{"compound": "α-cristobalite SiO2(101) with a single-silanol density of 4.9 nm⁻²", "system": "band of the O-H stretch of OH bonded to Si (the lower in wavenumber of 2 such; one mode per cell) at the reacting site after the step Y-O-H* + HfCl4 → Y-O-HfCl3* + HCl (earlier: YCp3 binds at O-H and loses Cp as CpH, then H2O replaces the grafted group's Cp with OH, releasing CpH (twice)), 1.6 nm² per periodic cell", "method": "rev-vdW-DF2", "remark": "not checked against measurements; one OH had gained or lost an atom beforehand, which the equation doesn't show; the product may have lower forms", "IIR per cell (E ⊥ surface) [km/mol]": 6.1}